Q: What does r2SCAN+rVV10+SOC give for Sn substituting for In in Hf5NbIn2 (C2/m) (1 in 8)?
A: The density of states within about 0.4 eV of the Fermi level is 0.801 states/eV per atom.